First-principles data

Within r2SCAN on HSE06 geometries, a pair made of sulfur replacing oxygen and the silicon vacancy in low quartz (SiO2) (charge -1, spin 1/2, about C1 symmetry, nucleus: Si with 4 O at 1.62 to 1.83 Å and 1 S at 2.26 Å, 2.26 Å from the atom with the most spin) (remark: this charge is never the stable one) is found to have a N↑ − N↓ in the atom's Voronoi cell of 0.011 electrons.

Al on Si's site next to Ti on Hf's site in HfSiO4 (space group I41/amd) (charge +2, spin 3/2, about C1 symmetry) was studied in r2SCAN on HSE06 geometries, where its total spin population on the Al atoms equals -0.01 electrons, its total spin population on the Hf atoms equals -0.04 electrons, its total spin population on the O atoms equals 3.11 electrons, its total spin population on the Si atoms equals -0.02 electrons and its total spin population on the Ti atoms equals -0.04 electrons.

Within ωB97X-D3(BJ), gas-phase abstraction from Ga(CH3)3 by atomic oxygen to form Ga(CH2)(CH3)2 and OH is found to have a standard entropy of activation at 298 K (p° = 1 bar) on the triplet surface with respect to infinitely separated reactants of -107.4 J/(mol K) and a ZPE term in the triplet-channel enthalpy barrier referenced to infinitely separated reactants of -15.5 kJ/mol.

Mg-doped antipolar orthorhombic Pbca Hf0.5Zr0.5O2 with 6.25% Mg on the cation sites and 3.12% charge-compensating O vacancies on the O sites (on a (111) polar-phase template at -2% epitaxial strain, in its own energetically favored orientation, one Hf15Zr15Mg2O62 quasirandom configuration) was studied in r2SCAN+rVV10, where its O effective coordination number equals 3.5 and its average length of bonds to O equals 2.122 Å.

Within r2SCAN on HSE06 geometries, a pair made of yttrium replacing hafnium and yttrium replacing zirconium in Hf1 O4 Zr1 (space group Pc) (polar orthorhombic phase, Hf and Zr in alternate (001) planes, charge -1, spin 1/2, about C1 symmetry, nucleus: O with 2 Hf at 2.12 to 2.16 Å, 1 O at 2.36 Å and 1 Y at 2.38 Å, with the most spin) (remark: this charge is never the stable one; in a test radical the isotropic part was over 25% off the all-electron value) is found to have an isotropic ¹⁷O hyperfine constant A_iso of -78.9 MHz and a uniaxial hyperfine constant b of the oxygen-17 nucleus (A∥ = a + 2b) of -90.4 MHz.

Within B3LYP-D4/C-PCM, H3O⁺-mediated Si–Ge bond hydrolysis in Si(GeH3)3–GeH3 (SiGe cluster model) in aqueous solution (3 extra explicit H2O, [etchant] = 1 M, direct route, no adduct) (remark: this method missed its lab check; probably too high, as the hydronium must stay beside the bond; ωB97M-V's barriers for Ge and SiGe are far above those from measured etch rates) is found to have a free-energy increase ΔG at 25 °C between the two states identified by ωB97M-V as setting the barrier of 202.4 kJ/mol.

The reaction Sr(C2H5)* + F* + Zn(C2H5)2(g) → Sr(C2H5)2* + ZnF(C2H5)(g) at a top Sr atom (originally bonded to 7 F) on SrF2 (111) (1.29 nm² surface cell) was studied in rev-vdW-DF2//r2SCAN+rVV10 (remark: not checked against measurements), where its ΔE_uptake of the ligand equals 2.00 eV.

A surface Ir atom (bonded to 9 Ir, and to 2 C of the adsorbate; 0.1 Å above the adsorbate-free surface's top heavy atom) beside intact adsorbed RuCp2 on bare Ir(111) slab (adsorbed at an areal density of 0.98/nm²) was studied in r2SCAN ΔSCF on r2SCAN+rVV10 geometries (remark: its lab check passed, but had no case like this; partly dissociated, with a bond stretched by over 18%; at best metastable, as a reacted form is lower), where its Ir 4f7/2 binding energy (referenced to the Fermi level, calibrated to one measured line) equals 60.66 eV, its Ir 4f7/2 CLS relative to the substrate component equals -0.15 eV, its Ir 4f7/2 initial-state shift vs. the substrate line equals -0.35 eV and its Ir 4f7/2 XPS shift due to final-state effects, measured from the substrate's own peak equals 0.20 eV.

An O atom (bonded to 3 Ga; 3.96 Å from the defect) at an O vacancy holding one H (charge +1; as H on metal; the missing O was bonded to 3 Ga; nearest metals Ga at 2.0 Å, Ga at 2.0 Å, Ga at 2.2 Å, Ga at 3.1 Å and Ga at 3.3 Å) in Ga2O3 in the amorphous phase was studied in r2SCAN (remark: not checked against measurements; a learned potential made the glass; without the cell's charged background, about 0.2 eV higher per unit of positive charge; with the core hole its sign may differ), where its initial-state ΔBE(O 1s) vs. the O mean in the defect-free film equals 0.29 eV and its initial-state O 1s core-level binding energy shift relative to the same atom in the defect-free structure equals 0.10 eV.

a single W adatom on Ta(110) with 0.25 ML Sb substituted into the top layer was studied in r2SCAN+rVV10 (remark: this method missed its lab check on metal adatoms; the added element's arrangement is assumed; one such structure, met by chance), where its adsorption energy vs. the gas-phase atom in the incorporated or restructured geometry equals -8.591 eV.

Within HSE06 on r2SCAN geometries, an H atom (neighbours Ga at 1.69 Å (which has 4 O), In at 2.12 Å (4 O), In at 2.34 Å (4 O); nearest O at 2.50 and 2.52 Å) at an O vacancy holding one H (charge +1; as H on metal; the missing O was bonded to 2 In and 1 Ga; nearest metals Ga at 1.7 Å, In at 2.2 Å, In at 2.3 Å, Ga at 3.0 Å and Zn at 3.1 Å) in amorphous InGaZnO4 of low density (4.75 g/cm³) (remark: such values missed their lab check, which had only other elements; a learned potential made the glass) is found to have a ²H quadrupole coupling constant C_Q of 0.057 MHz and an asymmetry parameter of the nuclear quadrupole interaction of 0.47.

Within PBEsol ΔSCF on r2SCAN geometries, a pair made of aluminum replacing zirconium and calcium replacing zirconium in monoclinic ZrO2 (space group P2_1/c) (charge -3, atom: O with 1 Al at 1.83 Å, 1 Zr at 2.02 Å and 1 Ca at 2.33 Å, 1.8 Å from the defect) (remark: such values missed their lab check) is found to have an O 1s binding energy shift with respect to the corresponding site in the pristine bulk of -1.19 eV and an O 1s core-level binding energy shift relative to the average over O sites in the perfect crystal of -1.42 eV.

Within RPBE on r2SCAN geometries, Si migration by the vacancy mechanism in Ni2Al3 (space group P-3m1) (on Ni's site, paired with a vacancy of Ni, rich limits set by the pure elements or spontaneous vacancies, ignoring other compounds) (remark: the same calculation in r2SCAN missed its lab check; the whole cell distorts, so it may depend on the cell's size; an upper bound; diffusion in real samples may be far faster) is found to have a diffusion activation energy at the equilibrium vacancy concentration under Ni-rich conditions of 4.30 eV and a diffusion activation energy at the equilibrium vacancy concentration under Al-rich conditions of 2.81 eV.

Within r2SCAN, a Zn atom (bonded to 4 O; 2.41 Å from the defect) at an O vacancy holding two H (charge +2; as one H on metal and a hydroxyl; the missing O was bonded to 2 In and 2 Zn; nearest metals In at 2.1 Å, Zn at 2.1 Å, Zn at 2.4 Å, In at 2.8 Å and Zn at 3.0 Å) in amorphous In-Zn oxide (In:Zn = 1:2) (remark: not checked against measurements; a learned potential made the glass; without the cell's charged background, about 0.2 eV higher per unit of positive charge; with the core hole its sign may differ) is found to have an initial-state ΔBE(Zn 1s) vs. the Zn mean in the defect-free film of -0.19 eV and an initial-state Zn 1s core-level binding energy shift relative to the same atom in the defect-free structure of 0.26 eV.

Within DD-r2SCAN, a pair made of germanium at a substitutional site and nitrogen at a substitutional site in Si-I (spin magnetic moments of 0 and 1 μB in charge states +1 and 0, respectively) (remark: such values missed their lab check) is found to have an E_em^vert (e⁻ capture, initial q = +1) of 0.49 eV and an E_opt (vertical), hole photoionization to the valence band from charge +1 of 0.66 eV.

Within r2SCAN, an ordered alloy with La substituting for 1 of 16 W atoms in W (space group Im-3m) (neutral W15La supercell, space group Pm-3m, uniaxial tension along [100], transverse stresses relaxed) is found to have an energy relative to the unstrained structure at 1% tensile strain of 2.0 meV atom⁻¹, an energy relative to the unstrained structure at 2.5% tensile strain of 11.8 meV atom⁻¹, an energy relative to the unstrained structure at 5% tensile strain of 43.9 meV atom⁻¹, an energy relative to the unstrained structure at 7.5% tensile strain of 91.2 meV atom⁻¹, an energy relative to the unstrained structure at 10% tensile strain of 149.1 meV atom⁻¹ and an energy relative to the unstrained structure at 12.5% tensile strain of 210.1 meV atom⁻¹.

An O atom (bonded to 2 In and 1 Ga; 3.24 Å from the defect) at an O vacancy with one H 2.9 Å away (charge -1; as H on metal; the missing O was bonded to 2 In, 1 Ga and 1 Zn; the metals nearest to the vacant site are In at 1.4 Å, Ga at 1.7 Å, In at 2.5 Å, Zn at 2.5 Å and In at 3.6 Å) in amorphous In-Ga-Zn oxide (In:Ga:Zn = 3:1:1) was studied in r2SCAN (remark: not checked against measurements; a learned potential made the glass; metals trap two of the electrons, and in HSE06 such forms are almost never as stable as charge +1; without the cell's charged background, about 0.2 eV higher per unit of positive charge; with the core hole its sign may differ), where its initial-state ΔBE(O 1s) vs. the O mean in the defect-free film equals -0.07 eV and its initial-state O 1s core-level binding energy shift relative to the same atom in the defect-free structure equals -0.34 eV.

Within rev-vdW-DF2, atomic F on the Al/Ru-terminated RuAl(110) surface (the most weakly bound atom of an adsorbed layer of 5.3 F atoms/nm² (4 per cell), with the others left on the surface, most stable site) is found to have a lowest of three vibrational eigenfrequencies with only the F atom free to move of 56 cm^-1, a frequency ν of the second stiffest of the three localized F modes with the host held fixed of 186 cm^-1 and a F local vibrational mode (LVM) frequency, highest of three, host frozen of 344 cm^-1.

Within optB86b-vdW on r2SCAN geometries, lanthanum diffusion by exchange with a vacancy in C1 Ta1 (space group Fm-3m) (replacing tantalum, with a tantalum-site vacancy as its partner) (remark: not checked against measurements) is found to have a solute–vacancy binding enthalpy at 0 K (positive when the pair is bound) of -0.06 eV.

the aqueous cleavage of the Ge-Si bond of Ge(OH)3-SiH3 (a cluster model of SiGe) by HF with H3O⁺ (3 further explicit waters, etchant at 1 mol/L, its parts already together, associative path) was studied in ωB97M-V/C-PCM//B3LYP-D4 (remark: this method missed its lab check), where its Gibbs free energy of the reactant complex relative to the separated reactants at 25 °C equals 10.9 kJ/mol, its first transition-state Gibbs energy referenced to infinitely separated reactants (germanium–fluorine bond formation and 2 hydrogen transfers, 25 °C) equals 23.2 kJ/mol, its Gibbs free energy of the intermediate (adduct) relative to the separated reactants at 25 °C equals 0.3 kJ/mol, its ΔG‡ of TS2 (Ge–Si scission with 3 H transfers, 25 °C) measured from the separated reactants equals 206.2 kJ/mol and its ΔG(separated reactants → product complex) at 25 °C equals -0.3 kJ/mol.

Within HSE06 ΔSCF on r2SCAN geometries, an O atom (neighbours Zn at 1.95 Å (which has 4 O), Zn at 1.96 Å (4 O), Zn at 2.01 Å (4 O), Zn at 2.11 Å (4 O); 2.0 Å from the defect) at an O vacancy (charge +2; the missing O was bonded to 1 Ga and 3 Zn; nearest metals Zn at 2.0 Å, Zn at 2.1 Å, Zn at 2.1 Å, Ga at 2.5 Å and Zn at 3.2 Å) in amorphous oxide with a metal composition of In:Ga:Zn = 1:3:6 (remark: not checked against measurements; a learned potential made the glass; without the cell's charged background, about 0.2 eV higher per unit of positive charge) is found to have an O 1s core-level shift (CLS) from the mean O binding energy in the pristine film of 0.19 eV.

Within PBEsol on r2SCAN geometries, an additional yttrium atom in the amorphous MoN matrix (inserted into the largest voids, then relaxed, average over sites) (remark: not checked against measurements; a learned potential made the glass; the glass settled further at some sites) is found to have an E_sol (ref. bulk Y) of -2.76 eV.

The etch step (*Ge)GeH3 + *Ge-H → *Ge + *Ge + GeH4(g) (GeH4 leaving, with a neighbour's H; once the site has reacted with 2 H2) on (2×1)-reconstructed Ge(100) surface with each dimer atom capped by a single H (1.28 nm² surface cell) was studied in RPBE//r2SCAN+rVV10 (remark: not checked against measurements; may include the relief of strain in an etched pit), where its ΔE to the adsorbed products, before desorption equals 0.41 eV.

Within ωB97M-V/SMD//B3LYP-D4, the aqueous cleavage of the Sn-O bond of Sn(CH3)2(OH)-OSn(OH)2CH3 (a cluster model of a tin-oxo resist) by H2O2 (keeping its O-O bond) (1 M etchant, 3 more waters treated explicitly, bond from the metal to the incoming group forms first) (remark: this method missed its lab check; no saddle was found, so a constrained structure stands in for it; includes the metal's uptake of water; the metal may hold too few waters; forms with a further bridge, which can be much lower, were left out) is found to have a TS2 electronic energy (Sn-O bond breaks, vs. free reactants) of -55.7 kJ/mol.

A free-standing 0.78 nm diameter [110] nanowire of TaN (space group Fm-3m) (14 atoms per repeat, as Ta7N7) was studied in RPBE on rescaled r2SCAN geometries, where its highest atom-resolved magnetic moment equals 0.38 μ_B, its min. on-site moment μ_min (negative if antiparallel to μ_max) equals -0.01 μ_B and its summed site magnetic moments Σm_i per 14-atom cell equals 0.65 μ_B.

The reaction AsH3(g) → AsH2* + H* (dissociative adsorption; AsH2 goes to the Ga atom and H to the As atom) at two bonded surface atoms (bare Ga and bare As) on clean In0.5Ga0.5As(110) (1.46 nm² cell) was studied in ωB97M-V//r2SCAN+rVV10 (remark: not checked against measurements; one random arrangement of the alloy), where its pre-reaction adsorption energy, negative when bound equals -0.64 eV, its E_rxn (product vs. separated reactants) equals -0.27 eV and its reaction energy for the lowest-energy site found, from separated reactants to product equals -0.73 eV.

Within r2SCAN on rescaled PBEsol geometries, a free-standing 0.47 nm diameter [111] nanowire of Co (space group Fm-3m) (10 atoms per repeat) (remark: this method missed its lab check on elements' work functions; partly reconstructed from the ideal cut; the density wasn't fully converged) is found to have an electron work function of 4.15 eV.

Within optB88-vdW//rev-vdW-DF2, the reaction Cu(hfac)(vtms)(g) + 11/6 [AlH(CH3)2]3(g) → CuAl2(s) + AlH2(hfac)(g) + 5/2 Al(CH3)3(g) + vtms(g) + 7/2 CH4(g) (hfac: hexafluoroacetylacetonate, vtms: vinyltrimethylsilane, SiC5H12) (remark: this method missed its lab check, putting depositions too far uphill) is found to have a reaction energy from total electronic energies of -1.02 eV, a reaction free energy at 200 °C with each gas at 1 bar of -4.33 eV, a reaction free energy at 300 °C with each gas at 1 bar of -5.02 eV and a reaction free energy at 400 °C with each gas at 1 bar of -5.68 eV.

the surface reaction HCOOH(ads) → HCO(ads) + OH(ads) on CH3-covered Ru(0001) (5.9 CH3 per nm²) (surface cell area 1.02 nm²) was studied in r2SCAN+rVV10//rev-vdW-DF2 (remark: the same calculation in rev-vdW-DF2 missed its lab check on clean surfaces' barriers), where its E_a from the adsorbed reactant equals 0.28 eV and its change in apparent activation energy relative to the clean surface, both measured from the gas phase equals 0.26 eV.

Within r2SCAN, Zn substituting for Al at the Sb core of a 30° Shockley partial in Al1 Sb1 (space group F-43m) (Burgers vector 1/6⟨112⟩, line along ⟨110⟩, glide plane (111), core structure: glide set, with its core atoms paired along the line, one defect per 17.5 Å of line) is found to have a shortest bond length of Zn at the dislocation core in the -1 charge state of 2.66 Å, a net atomic charge of Zn at the dislocation core from Löwdin population analysis, charge state -1 of 1.16 e, a distance r from the core center, most stable site, charge state -1 of 2.1 Å and a ΔV/V (Voronoi) of its most favorable site in the clean core (q = -1) of 7.0 %.

A pair made of nitrogen replacing oxygen and silicon replacing germanium in tetragonal GeO2 (charge 0, spin 1/2, about C2v symmetry, nucleus: Si with 5 O at 1.80 to 1.81 Å and 1 N at 1.89 Å, part of the defect, 1.89 Å from the atom with the most spin) was studied in DD-PBE0 on HSE06 geometries (remark: the isotropic part lacks core polarization), where its A_iso(²⁹Si) equals 27.6 MHz and its anisotropic HF interaction constant b for ²⁹Si (defined by A∥ = a + 2b) equals -0.05 MHz.

Zn on the Si site at the (131) twin boundary in C54 TiSi2 (substituted atom: Si, distance to boundary plane: 1.5 Å, area per solute: 0.73 nm², axis convention: a < b < c) was studied in r2SCAN (remark: not checked against measurements), where its segregation energy E_seg (zero: solute substituting in bulk TiSi2, negative: bound) equals -0.57 eV.